DFT results

Q: What does r2SCAN molecular dynamics give for one impact of a neutral 50 eV Kr atom on clean Si(100)-p(2×2) with buckled dimers (θ = 0° from the surface normal, impact parameter b = 1.79 Å (Si, top layer) and 0.84 Å (Si, depth 1.4 Å), T_slab = 0 K, depth = 0 at the topmost host atom, negative above) (remark: one trajectory, not a mean)?
A: The depth of the projectile at t = 38.1 fs is 0.32 angstrom, the depth of the projectile at t = 39.6 fs is 0.45 angstrom, the depth of the projectile at t = 116.7 fs is 3.29 angstrom, the depth of the projectile at t = 314.7 fs is 3.99 angstrom, the depth of the projectile at t = 524.7 fs is 0.29 angstrom and the depth of the projectile at t = 704.7 fs is -2.50 angstrom.